Computed values

Cl on O's site next to Sc on Zr's site in monoclinic ZrO2 (space group P21/c) (charge +1, spin 1/2, on the O site with 3 Zr at a mean 2.09 Å, about C1 symmetry, nucleus: Zr with 6 O at 2.03 to 2.28 Å and 1 Cl at 2.54 Å, 4.92 Å from the atom with the most spin) was studied in HSE06 hybrid DFT (remark: this charge is never the stable one; the isotropic part is numerically unsure by about 3 MHz; the isotropic part lacks core polarization), where its A(⁹¹Zr) principal value (smallest in magnitude) equals -6.88 MHz, its ⁹¹Zr hyperfine interaction tensor eigenvalue of second-largest magnitude equals -7.24 MHz and its largest-magnitude principal value of the ⁹¹Zr hyperfine tensor equals -16.7 MHz.